Computed values

Formula & System & Method & Remark & Greatest depth of the Ar (below the host's highest atom, negative above it) [Å] & Greatest recoil energy of any of the slab's atoms [eV] \\
\hline
reconstructed variant of F-bearing amorphous SiO2 & one impact of a neutral 15 eV Ar atom, incident along the normal, aimed at a point 0.1 Å from the highest atom, which is F, on a line that passes 0.10 Å from F 0.8 Å above the top and 1.02 Å from Si 0.4 Å below the top, slab at 0 K & PBEsol molecular dynamics & not checked against measurements; one trajectory, not a mean; a learned potential made the glass & 2.21 & 8.47 \\